gaseous AsCl(NCO) (name: chloro(isocyanato)arsenic) was studied in ωB97M-V//ωB97X-D3(BJ) (remark: not checked against measurements), where its adiabatic ionization energy equals 8.31 eV.
Within r2SCAN-D4//ωB97X-D3(BJ), gaseous FeBr(CO)4 (name: bromotetracarbonyliron) (remark: not checked against measurements; a ground state's spin is unsure) is found to have an adiabatic ionization energy of 8.34 eV.
Within PBE0-D3(BJ)//ωB97X-D3(BJ), gaseous FeCl2(CO)2 (name: dicarbonyldichloroiron) (remark: not checked against measurements; a ground state's spin is unsure) is found to have an adiabatic ionization energy of 8.97 eV.
Within CCSD(T)//ωB97X-D3(BJ), gaseous RhCl2(NH2) (name: amidodichlororhodium) (remark: not checked against measurements; a ground state's spin is unsure; spin-contaminated) is found to have an adiabatic ionization energy of 9.13 eV.
Within PBE0-D3(BJ)//ωB97X-D3(BJ), gaseous Ni(CNMe) (name: (methyl isocyanide)nickel) (remark: not checked against measurements) is found to have an adiabatic ionization energy of 5.89 eV.
gaseous NiHF (name: fluorohydridonickel) was studied in CCSD(T)//ωB97X-D3(BJ) (remark: not checked against measurements), where its adiabatic ionization energy (the cation is rearranged) equals 7.96 eV, its vertical electron affinity equals 1.99 eV, its adiabatic electron affinity equals 2.05 eV and its anion vertical detachment energy equals 2.16 eV.
Within ωB97M-V//ωB97X-D3(BJ), gaseous CF3CF2CH3 (name: 1,1,1,2,2-pentafluoropropane) is found to have an adiabatic ionization energy of 11.40 eV.
gaseous AlMe(nPr) (name: methyl(propyl)aluminium) was studied in B2GP-PLYP-D3(BJ)//ωB97X-D3(BJ), where its adiabatic ionization energy equals 5.89 eV.